First-principles data

Task: estimate the GW (G0W0 from r²SCAN) result for ordered Cs0.4Na0.6H [C2/m].
Answer: computed smallest direct gap 5.174 eV

Task: estimate the DFT-HSE06 result for Sr2BiSb2 [Immm].
Answer: density of states within about 0.2 eV of the Fermi level 0.341 states/eV per atom

Q: What does DFT-HSE06 give for Pd2CuSn4 [R-3m]?
A: The density of states within about 0.2 eV of the Fermi level is 0.292 states/eV per atom, the shear modulus (Hill average) is 34.45 GPa, the Young's modulus (Hill average) is 91.51 GPa, the elastic constant C11 is 125.1 GPa, the elastic constant C12 is 71.03 GPa and the elastic constant C13 is 66.05 GPa.

Task: estimate the PET-OMAD-S (machine-learned potential) result for TaMo3Au2 [Amm2].
Answer: energy of formation 0.0 eV/atom

Q: What does DFT-PBEsol give for LiNb3O8 [Cm]?
A: The bulk modulus is 122 GPa.

Task: estimate the r²SCAN+SOC result for CdPbS2 [P4/mmm].
Answer: density of states within about 0.4 eV of the Fermi level 0.119 states/eV per atom and energy of mixing from PbS and CdS in the Fm-3m structure 80.39 meV/atom

Q: What does DFT-HSE06 give for Ba4ZnCd3Sn4 [Imm2]?
A: The density of states within about 0.4 eV of the Fermi level is 0.217 states/eV per atom.

Q: What does DFT-PBEsol give for Ba2CaC3N6 [C2/m]?
A: The volume is 18 Å³/atom.